{"formula": "rhombohedral Ga2S3 (gallium sesquisulfide)", "sg": "R-3c, No. 167", "xc": "PET-OMAD-S (machine-learned potential)", "mean lattice thermal conductivity at 300 K [W/(m K)]": 2.850, "lattice thermal conductivity across the c axis at 300 K [W/(m K)]": 2.324, "lattice thermal conductivity along the c axis at 300 K [W/(m K)]": 3.902, "mean lattice thermal conductivity at 300 K with a single isotope of each element [W/(m K)]": 2.861}
{"formula": "tetragonal Mg2AgInSe4 (magnesium silver indium selenide)", "sg": "I-42m, No. 121", "case": "(100) biaxial strain, ε = -1.5%", "xc": "r²SCAN", "static dielectric constant": 8.1}